First-principles data

HSE06 on r2SCAN geometries gives an In atom (bonded to 6 O; 2.30 Å from the defect) at an O vacancy (charge 0; the missing O was bonded to 4 In; nearest metals In at 1.7 Å, In at 2.0 Å, In at 2.3 Å, In at 2.7 Å and In at 3.4 Å) in In2O3 (amorphous) (remark: such values missed their lab check, which had only other elements; a learned potential made the glass; the sign means little, as η is near 1) a quadrupole coupling C_Q of ¹¹⁵In of 205 MHz.
r2SCAN gives wurtzite Al0.75Sc0.25N with Hf on 6.25% of the cation sites and compensating vacancies on 2.08% of the cation sites ((0001) film at +1% biaxial strain, one quasi-random Al32Sc12Hf3N48 cell, uniform polarization reversal through the layered hexagonal structure) (remark: not checked against measurements) a switching barrier of 155.8 meV per formula unit, an energy of the reversed state relative to the start, with the dopants left in place of 8.6 meV per formula unit and a spontaneous polarization (half the charge switched along c) of 95.8 μC/cm².
rev-vdW-DF2//r2SCAN+rVV10 predicts that the reaction GeH3C4H9(g) → GeH2C4H9* + H* (dissociative adsorption; GeH2C4H9 goes to the Si adatom and H to the Si rest atom) at an adatom and the nearest rest atom (bare Si and bare Si) on unpassivated Si(111)-2×2 surface with silicon adatoms (in-plane supercell area 1.54 nm²) (remark: not checked against measurements) has an adsorption energy before reaction (negative if bound) of -0.54 eV and a reaction energy (from the separated reactants to the product) of -2.01 eV.
r2SCAN on HSE06 geometries gives a Nb–F defect pair (Nb_Zr–F_i) in monoclinic zirconia (charge -2, spin 1, about C1 symmetry, nucleus: Zr with 7 O at 2.03 to 2.30 Å, 3.39 Å from the atom with the most spin) (remark: hardly checked against measurements for such a metal; the isotropic part lacks core polarization; in a test radical the isotropic part was over 25% off the all-electron value) an axial ⁹¹Zr hyperfine coupling b (A∥ = a + 2b) of 0.21 MHz.
HSE06 gives a Hf–N defect pair (Hf_La–N_O) in hexagonal lanthanum oxide (P-3m1, No. 164) (charge +1, spin 1/2, on the O site with 6 La at a mean 2.73 Å, about C1 symmetry, nucleus: Hf with 5 O at 2.04 to 2.19 Å and 1 N at 2.32 Å, part of the defect, 2.32 Å from the atom with the most spin) (remark: this charge is never the stable one; the isotropic part lacks core polarization) a principal ¹⁷⁷Hf hyperfine value (smallest in size) of -17.4 MHz, a principal ¹⁷⁷Hf hyperfine value (middle in size) of -18.3 MHz and a principal ¹⁷⁷Hf hyperfine value (largest in size) of -18.9 MHz.
ωB97M(2) with measured sublimation enthalpies and rev-vdW-DF2's formation energy of the solid predicts that the reaction 2 AlH3(N(CH3)3)(g) + NiCp(NO)(g) → NiAl(s) + AlCp(g) + 2 N(CH3)3(g) + 1/2 H2(g) + NH3(g) + H2O(g) (remark: the same calculation in ωB97M-V missed its lab check) has a reaction enthalpy at 298 K of -3.06 eV.
r2SCAN predicts that a Zr–H defect pair (Zr_Sc–H_i) in cubic scandium oxide (Ia-3, No. 206) (charge state 0, at the Sc site coordinated by 6 O at 2.08–2.16 Å) has a Bader charge of O (mean over 2 atoms 1.9 Å from the defect's centre) of -1.35 e, a Bader charge of O (one atom 2.0 Å from the defect's centre) of -1.37 e, a Bader charge of O (one atom 2.6 Å from the defect's centre) of -1.39 e, a Bader charge of Sc (mean over 2 atoms 2.7 Å from the defect's centre) of 2.06 e, a Bader charge of Sc (one atom 2.9 Å from the defect's centre) of 2.08 e and a Bader charge of O (one atom 2.9 Å from the defect's centre) of -1.38 e.
HSE06 gives N on O's site near the interface of amorphous HfO2 on amorphous InGaZn4O7 (0.5 Å into the amorphous InGaZn4O7 from interface 1) (remark: one site in one model; the glass itself may hold the carrier; the defect moves or rebonds away from this site; this method missed its lab check) a transition level above valence band of amorphous InGaZn4O7 (+3/-1) of 1.89 eV.
rev-vdW-DF2 predicts that CH3CH(CH3)C(CH3)CH3 adsorbed on Al/Ru-terminated RuAl(110) (remark: some starts fell apart, so it may be short-lived) has a net Bader charge on the adsorbate of -0.20 e, a work function change on adsorption (one adsorbate per 1.01 nm²) of -0.97 eV and a highest harmonic wavenumber of the adsorbate of 3029 cm-1.
RPBE gives S diffusion along the Σ7 (21-30)[0001] symmetric tilt grain boundary in hcp Ru (remark: the same calculation in r2SCAN missed its lab check) an energy of the substitutional S above the most stable state of S there of 0.00 eV, an energy of the pair of substitutional S and a vacancy on Ru sites above the most stable state of S there of 0.71 eV and an energy of the S interstitial or interstitialcy above the most stable state of S there of 0.13 eV.
rev-vdW-DF2 predicts that the band of the bend of CH bonded to two C and Ru (the 2nd highest in wavenumber of 6 such; one mode per cell) at the reacting site after the step O-H* + RuCpEt(CO)2 → O-Ru(C5H5)(CO)2* + C2H6 on (101)-oriented alpha-cristobalite SiO2 with 4.9 Q3 Si-OH surface sites per nm² (1.6 nm² per periodic cell) (remark: such values missed their lab check in r2SCAN+rVV10; the product may have lower forms) has a harmonic wavenumber of 1241 cm-1.
r2SCAN molecular dynamics gives the recoil ejection of H2O from the surface of GaN(0001) with 0.75 ML OH and 0.25 ML H2O on top Ga sites (whole H2O group kicked along the outward surface normal, 1 O–Ga bond to the surface, group's O atom 0.52 Å below the topmost atom, 1.05 nm² cell, 0 K) (remark: not checked against measurements) an outward kinetic energy left to the H2O once it has escaped (estimated after a recoil of 4.025 eV) of 1.51 eV.
transition-state theory on rev-vdW-DF2//r2SCAN+rVV10 predicts that the reaction CH3* + H* → CH4(g) (recombinative desorption) at two bonded surface atoms (Ga-CH3 and N-H) on otherwise uncovered (10-10) surface of Al0.5Ga0.5N (in-plane supercell area 1.27 nm²) (remark: r2SCAN+rVV10 missed its lab check on barriers; one random arrangement of the alloy) has a log10 of the rate constant of crossing the barrier in s⁻¹ (700 °C) of 1.8, a log10 of the rate constant of crossing the barrier in s⁻¹ (900 °C) of 3.7 and a log10 of the rate constant of crossing the barrier in s⁻¹ (1100 °C) of 5.1.
harmonic transition-state theory on RPBE//rev-vdW-DF2 predicts that the reaction Ni(CH2CHCH2)2* → Ni(CH2CHCH2)(CH2CHCH)* + H* on Si-terminated NiSi2(111) precovered with 5.2 CH2CHCH2 per nm² (slab cell with a surface area of 1.15 nm²) (remark: the layer has a lower arrangement that the search missed; the layer rearranges into a higher form than its reference, and a lower one may exist; the search may have missed a lower arrangement of the layer; any barrier to entering the layer is left out; may be too fast, as any rise to the separated fragments isn't counted) has a log10 of the reaction probability per collision from the gas (300 °C, if the layer doesn't block it) of -35.6.
PBEsol on HSE06 geometries predicts that Ga on Al's site next to interstitial N in wurtzite AlN (P63mc) (charge +2, spin 1/2, about C1 symmetry, nucleus: Ga with 3 N at 1.86 to 1.87 Å, part of the defect, 2.44 Å from the atom with the most spin) has a quadrupole coupling eQVzz/h of ⁶⁹Ga of 103 MHz and a net spin on the atom (in its Voronoi cell) of -0.001 electrons.
r2SCAN+rVV10 gives a surface O atom (bonded to 5 Mg, and to Ti of the adsorbate; 0.2 Å above the adsorbate-free surface's top heavy atom) beside intact adsorbed Ti(OiPr)4 on bare MgO(100) (coverage 0.57 per nm²) a shortest bond length O-Mg of 2.24 Å, a longest bond length O-Mg of 2.36 Å and a bond length O-Ti (to the adsorbate) of 1.83 Å.
DD-r2SCAN predicts that a Ca-for-Sn substitution in cassiterite (tin dioxide) (μ_tot(q = 0) = 2 μB, μ_tot(q = -1) = 1 μB) has a mass-weighted displacement ΔQ between the charge states (0/-1) of 3.19 amu^½ Å and a largest displacement of an atom between the charge states (0/-1) of 0.17 Å.
HSE06 on r2SCAN geometries gives an O atom (bonded to 3 In and 1 Zn; 2.70 Å from the defect) at an O vacancy (charge +2; the missing O was bonded to 2 In and 2 Zn; nearest metals In at 2.1 Å, Zn at 2.4 Å, In at 2.6 Å, Zn at 2.8 Å and Zn at 2.8 Å) in amorphous multicomponent oxide with In, Ga and Zn cations in a mole ratio of 5:1:3 (remark: such values missed their lab check; a learned potential made the glass; includes a lasting rearrangement of the glass) a quadrupole coupling C_Q of ¹⁷O of 2.56 MHz.
r2SCAN on HSE06 geometries predicts that a Mg–F defect pair (Mg_Si–F_i) in 4H-silicon carbide (4H polytype, charge 0, spin 1/2, on the quasi-cubic site of Si, about Cs symmetry, nucleus: C with 4 Si at 1.87 to 1.90 Å, 2.8 Å from the atom with the most spin, mean of 2 alike) has a net spin on the atom (in its Voronoi cell) of 0.049 electrons.
ωB97X-D3(BJ) predicts that the transition state of the gas-phase protolysis Hf(OH)Cl3 + H2O → Hf(OH)2Cl2 + HCl (singlet path) has a magnitude of the imaginary frequency of 392 cm-1 and a total Hirshfeld charge on the first reactant's atoms of 0.01 e.
r2SCAN gives nickel at the coincidence-lattice interface between the (110) face of Mo and the (0001) face of Ru (lowest-energy site, 1 solute per 1.05 nm², 15:16 coincidence of surface cells, 24.7° rotation, Ru strained 3% and 0.9%) (remark: an idealized interface, with no sites tried inside the Ru) a shortest Ni-Mo distance from the solute of 2.51 Å, a shortest Ni-Ru distance from the solute of 2.53 Å, a Bader charge of the Ni solute of -0.49 e, a Hirshfeld magnetic moment of the Ni solute of 0.00 μB and a Voronoi volume of the Ni solute of 15.0 Å³.
r2SCAN+rVV10 gives a surface Si atom (bonded to 3 N, and to S of the adsorbate; 1.7 Å below the adsorbate-free surface's top heavy atom) beside the adsorbed product of the step NH2* + H2S → SH* + NH3 on β-Si3N4(10-10) with 4.5 NH2 and 4.5 NH per nm² (coverage 0.76 per nm²) (remark: the product may have lower forms) a shortest bond length Si-N of 1.73 Å, a longest bond length Si-N of 1.74 Å and a bond length Si-S (to the adsorbate) of 2.15 Å.
r2SCAN ΔSCF on HSE06 geometries predicts that an N atom (bonded to 2 Al at 1.83 to 1.84 Å and 2 Ga at 1.91 to 2.20 Å; 2.5 Å from the defect's centre; 1.5 Å into the Al0.25Ga0.75N from the interface at the N face (000-1) of Al0.25Ga0.75N) at an N vacancy (charge -1; 3.3 Å into the Al0.25Ga0.75N from the interface at the N face (000-1) of Al0.25Ga0.75N) in a stack of slab of Al0.25Ga0.75N with Si3N4-covered polar faces (remark: atoms' shifts narrowly missed their lab check; one small model of the interface) has a core-level N 1s binding-energy shift (relative to the mean line inside the Al0.25Ga0.75N without the defect) of -1.37 eV.
r2SCAN+rVV10 predicts that the reaction W-O + HF → W-F + H-O of one molecule with one W-O bond in amorphous phase of WO3 (at one 1.71 Å bond picked for a low transition state, with the attacked W bonded to 5 O, and the leaving O to 1 W, with the molecule beside it, before it reacts) (remark: a learned potential made the glass; its cells are open ones, with large voids) has a Bader charge of the attacked W of 2.97 e, a Bader charge of the leaving O of -0.88 e, a Bader charge of the molecule's F of -0.79 e and a Bader charge of the transferred H of 0.79 e.